Simulation summary

P41212 Ti5Si4(001) on F-43m HoAuSn(100) / r2SCAN+rVV10 / shortest distance across the interface: 2.50 angstrom / interfacial dipole shift: -0.44 eV
CaNb₂O₆ (010) [Pbcn] covered by Si₃Ge (112) [P4̄m2] [diamond structure (110)] / r2SCAN+rVV10 / W_sep: 1.43 J/m2 / shortest distance across the interface: 1.69 angstrom / interfacial dipole shift: 1.24 eV
Au (111)–MnP-type PdSi (111) interface / r2SCAN+rVV10 / W_sep: 2.41 J/m2 / W_adh (upper limit 2 × metal surface energy): 2.41 J/m2 / interface distance d_int: 1.70 angstrom
RuAl (110) [Pm3̄m] covered by YAlO₃ (100) [Pnma] / r2SCAN+rVV10 (remark: an idealized interface; this method failed its lab check) / clamped-ion inverse interface capacitance: -0.8 m²/F / ΔEOT (frozen ions): -0.3 angstrom
InAs₁₋ₓPₓ (x = 0.75)/AlAs₁₋ₓSbₓ (x = 0.5) heterojunction on InP(001) / HSE06 + SOC / CBO (AlAs₀.₅Sb₀.₅ − InAs₀.₂₅P₀.₇₅): 0.736 eV / VBO (InAs₀.₂₅P₀.₇₅ − AlAs₀.₅Sb₀.₅): -0.263 eV / calculated bandgap of InAs₀.₂₅P₀.₇₅: 1.094 eV / calculated bandgap of AlAs₀.₅Sb₀.₅: 1.566 eV
tungsten substitution for nickel at the NiSi(010)/Si(001) interface, 1.69×10¹⁴ atoms/cm² / DFT-HSE06 (remark: an idealized interface; the same calculation in r2SCAN failed its lab check) / segregation energy E_seg from the NiSi interior: -0.66 eV / n-SBH shift relative to the undoped interface: 0.07 eV
Mo₂N (101) [I4₁/amd] covered by ZrO₂ (210) [Pca2₁], which rearranged / r2SCAN+rVV10 (remark: an idealized interface; this method failed its lab check) / clamped-ion inverse interface capacitance: -1.6 m²/F / ΔEOT (frozen ions): -0.6 angstrom
crystalline Re on amorphous HfO2 with 7 O/nm² between them / DFT-r2SCAN (remark: a learned potential made the glass; this method failed its lab check) / eWF: 4.879 eV